| crystal | system | theory | remark | order of magnitude, log10(k/s⁻¹), of the forward rate with zero-point vibrational energy correction at 125 °C | order of magnitude, log10(k/s⁻¹), of the forward rate with zero-point vibrational energy correction at 400 °C | log10(k_rev/s⁻¹) with zero-point energy correction at 125 °C | log10(k_rev/s⁻¹) with zero-point energy correction at 400 °C |
|---|---|---|---|---|---|---|---|
| Si dangling bond bonded to two Si atoms and one Ge atom near the SiO2/strained Si0.5Ge0.5(001) interface, Si0.5Ge0.5 at the in-plane lattice constant of Si | 0.8 Å into the Si0.5Ge0.5 from interface 2, total charge 0, reaction: Si• + H2O → Si-OH + H | r2SCAN+rVV10 + transition-state theory with a kT/h prefactor | one path at one site in one model; the released atom ends up bonded, not free; not checked against measurements | 2.6 | 7.1 | -6.3 | 1.8 |
| an O vacancy near the interface of orthorhombic HfO2(100) on amorphous SiO2 | 0.3 Å into the orthorhombic HfO2 from interface 1, total charge +1, reaction: H in the O vacancy → the vacancy + H on a nearby anion | HSE06 + transition-state theory with a kT/h prefactor | one path at one site in one model; not checked against measurements | -1.5 | 4.6 | 5.2 | 8.6 |